Calculated properties

The reaction HfCl4 → HfCl3* + Cl* at a full inhibitor layer of butanethiol (bound by BuSH → C4H9S* + ½ H2; 5.4 per nm²), less one molecule per cell, on clean Pt(111) (slab cell with a surface area of 1.67 nm²) was studied in r²SCAN+rVV10 (remark: the inhibitors move aside, over an unknown barrier), where its dTS(Hf–Cl), reacting atoms equals 3.22 Å and its dTS(Cl–Pt), reacting atoms equals 2.33 Å.

the appearance of F⁺ from gaseous CF3OCHF2 under electron impact (co-products: CHF2OCF2 + 2 e⁻) (parent molecule: difluoromethyl trifluoromethyl ether) was studied in r²SCAN-D4//ωB97X-D3(BJ), where its minimum energy thermochemically required for the reaction at 0 K equals 22.81 eV.

Within hybrid DFT (HSE06), a Mg_Hf center in ordered Hf0.5Zr0.5O2 in Pc (polar orthorhombic phase, Hf and Zr in alternate (001) planes, charge -1, spin 1/2, about C1 symmetry, nucleus: Mg with 6 O at 2.10 to 2.21 Å, part of the defect, 2.11 Å from the atom with the most spin) (remark: the isotropic part lacks core polarization) is found to have a ²⁵Mg principal hyperfine coupling constant of smallest magnitude of 2.17 MHz, an intermediate-magnitude principal value of the ²⁵Mg hyperfine tensor of 2.93 MHz and a ²⁵Mg HFC principal component Aii (largest in magnitude) of 2.93 MHz.

Within rev-vdW-DF2, adsorbed CH3CHOH on Ru(0001) is found to have a d_min(C–Ru), adsorbate C to surface Ru of 2.15 Å, a d_min(H–Ru), adsorbate H to surface Ru of 1.95 Å, a d_min(O–Ru), adsorbate O to surface Ru of 2.23 Å, a longest C-H bond length in the adsorbate of 1.16 Å, an internal C-C bond length of the adsorbate of 1.52 Å and a C-O bond length of the adsorbed species of 1.48 Å.

2H-stacked WS2 (P63/mmc) in which tantalum substitutes for 2% of the tungsten atoms (impurity density 3.7×10²⁰ cm⁻³) (layered bulk crystal, periodic neutral dopants, pristine r2SCAN+rVV10 cell, no SOC) was studied in TASK on r²SCAN+rVV10 geometries (remark: not checked against measurements), where its doping-induced valence band edge shift (aligned at the host cores) equals 0.053 eV, its valence-band-edge spectral weight after doping equals 97 %, its Ta-projected weight of the valence-band edge equals 2.1 %, its EC(doped) − EC(undoped) with the host cores aligned equals 0.018 eV, its retained spectral weight at the conduction band minimum (CBM) equals 98 % and its Ta character of the CBM equals 0.3 %.

Within r²SCAN+rVV10, the band of the bend of OH bonded to Si (mixed with the Si-O stretch of OH bonded to Si; the lower in wavenumber of 2 such; one mode per cell) at the reacting site before the step O-H* + HfBr4 → O-HfBr3* + HBr on α-cristobalite SiO2(101) with 4.9 single silanols per nm² (1.6 nm² cell) (remark: not checked against measurements) is found to have an infrared intensity per cell for polarization perpendicular to the surface of 3.5 km/mol.

Within HSE06 on r²SCAN geometries, a Zn atom (bonded to 5 O; 2.89 Å from the defect) at interstitial H (charge -1; as H on metal; nearest metals Zn at 1.6 Å, In at 1.9 Å, Zn at 2.9 Å, In at 3.1 Å and Ga at 3.2 Å) in amorphous InGaZnO4 cooled from the melt at 270 K/ps (remark: such values missed their lab check; a learned potential made the glass; usually not the lowest form at this charge) is found to have a C_Q(⁶⁷Zn) of 16.1 MHz.

Within RPBE//rev-vdW-DF2, the reaction CH3* → CH2* + H* on Rh(111) is found to have a transition-state energy relative to the adsorbed reactant of 0.44 eV.

Ti(CH3C(CH2)CH3)Br3 adsorbed on Al-terminated γ-TiAl(110) was studied in rev-vdW-DF2 (remark: some starts fell apart, so it may be short-lived), where its d_min(Ti–Al), adsorbate Ti to surface Al equals 2.72 Å, its shortest Ti_ads–Ti_surf distance equals 2.75 Å, its d_min(Br–Al), adsorbate Br to surface Al equals 2.49 Å, its d_min(C–Al), adsorbate C to surface Al equals 2.10 Å, its longest Ti-Br bond length in the adsorbate equals 2.71 Å and its Ti-C bond length of the adsorbed species equals 2.45 Å.

Within r²SCAN ΔSCF on r²SCAN+rVV10 geometries, a C atom (bonded to 3 H and C) of intact adsorbed acetic acid on bare Ge(100) p(2×2) surface with tilted dimers (coverage 0.78 × 10¹⁴ cm⁻²) (remark: not checked against measurements; less sure, as electrons probably drifted into a level that the hole pulls down) is found to have a BE(C 1s) − BE(C 1s, C bonded to 3 H and C in AcOH gas) of -0.43 eV and a ΔBE_final-state(C 1s) vs. C bonded to 3 H and C in AcOH(g) of -1.62 eV.

Within PBE0-D3(BJ)//ωB97X-D3(BJ), the gas-phase EI fragmentation pathway Mo(CO)2(N2) + e⁻ → [Mo(CO)(N2)]⁺ + CO + 2e⁻ (remark: not checked against measurements) is found to have a minimum energy thermochemically required for the reaction at 0 K of 8.87 eV.

Within r²SCAN+rVV10, NMe3 adsorbed on Mo(110), with half a layer of O in threefold hollows (2×1) (intact molecule, surface coverage 0.89 nm^-2) is found to have a d_min(N_ads-Mo_surf) of 2.64 Å and a largest C-N bond length change upon adsorption of 0.026 Å.

An In atom (bonded to 4 O at 2.00 to 2.12 Å; 1.9 Å into the amorphous InGaZnO4 from the interface) in a stack of amorphous SiO2/amorphous InGaZnO4 heterostructure was studied in HSE06 ΔSCF (remark: atoms' shifts narrowly missed their lab check; one small model of the interface), where its In 3d BE shift (reference: mean peak position inside the amorphous InGaZnO4 film) equals 0.52 eV.

CH3N(C)CH* dissociation into CH3NC* and CH* on Ni(111) was studied in RPBE//rev-vdW-DF2, where its transition-state energy relative to the adsorbed reactant equals 0.44 eV.

RhH(PF3)3⁻(g) → Rh(PF3)3⁻(g) + H(g) was studied in ωB97M-V//ωB97X-D3(BJ) (remark: not checked against measurements), where its dissociation energy at 0 K equals 1.96 eV.

Mn on Si's site in diamond cubic Si in Fd-3m (charge -1, spin 2, about Cs symmetry, nucleus: Si with 4 Si at 2.32 to 2.36 Å, 3.92 Å from the atom with the most spin, mean of 2 alike) was studied in DD-PBE0 on HSE06 geometries (remark: may be spin-contaminated), where its spin density integrated over the atom's Voronoi cell equals 0.019 electrons.

An O atom (bonded to 1 Si at 1.65 Å and 2 Al at 1.79 to 2.00 Å; 0.1 Å into the amorphous Al2O3 from the SiO2/Al2O3 interface nearest the channel's upper face) in a stack of Al2O3 on SiO2/Si(001) was studied in r²SCAN ΔSCF on HSE06 geometries (remark: atoms' shifts narrowly missed their lab check; one small model of the interface; includes this model's interface dipole), where its O 1s BE shift (vs. mean line inside the a-SiO2 on top of the channel) equals 0.51 eV.

Within hybrid DFT (HSE06), Ga12PdLu4 in Im-3m (r2SCAN-relaxed structure) is found to have a ballistic-limit conductance per cross-sectional area, current crossing the (001) plane of 0.251 ×10¹⁵ S/m², a ballistic-limit conductance per cross-sectional area, current crossing the (110) plane of 0.252 ×10¹⁵ S/m² and a ballistic-limit conductance per cross-sectional area, current crossing the (111) plane of 0.258 ×10¹⁵ S/m².

Within r²SCAN+rVV10, CF2 adsorbed on AlN(0001), with NH2 on three in four of the top Al atoms and NH3 on the rest (coverage 1.00 per nm², intact) (remark: the slab has an unscreened polarization field; at best metastable, as a reacted form is lower in r2SCAN+rVV10) is found to have a closest nonbonded contact between adsorbate C and surface N of 2.52 Å and a largest C-F bond length change upon adsorption of 0.023 Å.

The reaction Ru(dmbd)(CO)3 → Ru(CO)3* + dmbd* (Ru(dmbd)(CO)3 = tricarbonyl(2,3-dimethylbutadiene)ruthenium) at a full inhibitor layer of acetic acid (bound by AcOH → C2H3O2* + ½ H2; 5.6 per nm²) on clean TiN(100) surface (in-plane cell area 1.78 nm², pressure of the gas 10 Pa) was studied in transition-state theory on optB88-vdW//r²SCAN+rVV10 (remark: not checked against measurements; from a constrained structure, not a true saddle; its electronic state is in doubt; with estimated vibrations), where its lg(k/s⁻¹) for the reaction starting from the adsorbed state, 250 °C equals -28.5.

The reaction H(g) → H(surface) on initially bare Al(110), after adsorbing 13.3 H per nm² (0.90 nm² cell) was studied in RPBE//r²SCAN+rVV10 (remark: r2SCAN+rVV10 missed its lab check; a rebuilt layer, which a real surface needn't reach), where its coverage-averaged reaction energy, 0 → this coverage equals -2.17 eV.

Within r²SCAN-D4/SMD//B3LYP-D4 with 12 explicit outer waters, the aqueous half-reaction [MoOCl2(OH)2(H2O)]⁻ + e⁻ ⇌ [MoCl2(OH)4]²⁻ (remark: the method's mean absolute error on like measurements is 0.30 V) is found to have a standard reduction potential vs. SHE of -0.62 V.

the reaction CHCHCC(C)O* → CCHCC(C)O* + H* on Ir(211) was studied in r²SCAN+rVV10//rev-vdW-DF2 (remark: not checked against measurements), where its ΔEr (each adsorbed species calculated separately) equals -0.16 eV.

A Ta atom (in Cl4Ta; bonded to 4 Cl, and to 3 O of the surface) of the adsorbed product of the step O-H* + TaCl5 → O-TaCl4* + HCl on (0001)-oriented α-Al2O3 with its surface hydroxylated to 15.3 bridging OH per nm² (coverage 0.73 × 10¹⁴ cm⁻²) was studied in r²SCAN+rVV10 (remark: the product may have lower forms), where its length of the shortest tantalum–chlorine bond equals 2.40 Å, its d_max(Ta–Cl) equals 2.42 Å, its minimum adsorbate–substrate bond length d(Ta–O) equals 1.89 Å, its d_max(Ta–O) to the surface equals 2.30 Å and its vertical offset Δz from the highest non-H atom of the pre-adsorption surface equals 1.6 Å.

Within B2GP-PLYP-D3(BJ)//ωB97X-D3(BJ), the gas-phase dissociation InMe(NHMe) → InMe + NHMe (remark: not checked against measurements) is found to have a bond dissociation energy at 0 K of 1.30 eV.

Within r²SCAN+rVV10, a near-interface Ga dangling bond with three N back-bonds at Al2O3/Al0.25Ga0.75N(0001) (0.9 Å into the Al0.25Ga0.75N from interface 1, the Ga face, (0001), of Al0.25Ga0.75N against Al2O3, total charge 0, reaction: Ga• + HF → Ga-F + H) (remark: one path at one site in one model; the released atom ends up bonded, not free; the reactants have a lower arrangement; not checked against measurements) is found to have an EIS − E(DB⁰) − E(HF, gas) of 0.06 eV.

N-covered RuAl(110) at a coverage of 8.0 N atoms/nm², starting from the clean surface (A = 1.00 nm² per surface cell) was studied in RPBE//r²SCAN+rVV10 (remark: r2SCAN+rVV10 missed its lab check on level shifts; r2SCAN+rVV10's magnetism here may be an artefact; this coverage is unstable against its neighbours, or a lower structure was missed), where its work function equals 5.31 eV and its work function change relative to the unmodified surface equals 0.72 eV.

Within HSE06 ΔSCF on r²SCAN geometries, the metal atom (of those within 4 Å) whose 1s level changes most at an O vacancy (charge +2) in amorphous multicomponent oxide with In, Ga and Zn cations in a mole ratio of 5:1:6 (remark: not checked against measurements; a learned potential made the glass; some sites aren't minima in HSE06; some sites include a lasting rearrangement of the glass) is found to have a 1σ of the In 3d CLS (N = 8 sites with In as that atom) of 0.25 eV.

A Si atom (in C3H7Si; bonded to C, and to 4 W of the surface) of reacted Si(nPr)Cl3 (split into C3H7Si (on W) and 3 × Cl (on W)) on bare W(110) (coverage 0.88 per nm²) was studied in r²SCAN ΔSCF on r²SCAN+rVV10 geometries (remark: not checked against measurements; other products may be lower), where its core-level Si 2p3/2 binding-energy shift (relative to Si bonded to C and 3 Cl in gaseous Si(nPr)Cl3, after adding the adsorbate-free surface's work function) equals -5.33 eV, its initial-state part of the Si 2p3/2 shift (relative to Si bonded to C and 3 Cl in gaseous Si(nPr)Cl3, after adding the adsorbate-free surface's work function) equals -2.06 eV and its final-state (screening) part of the Si 2p3/2 shift (relative to Si bonded to C and 3 Cl in gaseous Si(nPr)Cl3, after adding the adsorbate-free surface's work function) equals -3.27 eV.

the aqueous cleavage of the Ge-O bond of Ge(OH)3-OSi(OH)3 (a cluster model of SiGe's oxide) by HF2⁻ (3 further explicit waters, etchant at 1 mol/L, associative path) was studied in r²SCAN-D4/SMD//B3LYP-D4 (remark: this method missed its lab check; the change with temperature is unreliable), where its log10(k_Eyring/s⁻¹) per bond at 80 °C with 1 mol/L etchant equals 8.6.

the reaction CH3CH2CH2* → CH3CH2CH* + H* on Ru/Si-terminated CsCl-type RuSi(110) was studied in harmonic transition-state theory on rev-vdW-DF2 (remark: this method missed its lab check on barriers), where its lg(k_fwd/s⁻¹) at 200 °C equals 6.5, its lg(k_fwd/s⁻¹) at 300 °C equals 7.6, its lg(k_fwd/s⁻¹) at 400 °C equals 8.4 and its base-10 logarithm of the per-site reverse rate constant in s⁻¹ at 300 °C and unit coverages equals 9.6.

A Zn atom (neighbours O at 1.90, 1.97, 1.99 and 2.20 Å; nearest metal Zn at 2.91 Å; 2.77 Å from the defect) at an O vacancy (charge +2; the missing O was bonded to 2 In and 1 Zn; nearest metals In at 2.0 Å, In at 2.1 Å, Zn at 2.8 Å, Zn at 3.3 Å and Zn at 3.5 Å) in amorphous oxide of In and Zn in the atomic ratio 1:1 was studied in LAK on r²SCAN geometries (remark: such values missed their lab check; a learned potential made the glass), where its C_Q(⁶⁷Zn) equals 19.7 MHz and its EFG asymmetry parameter η equals 0.54.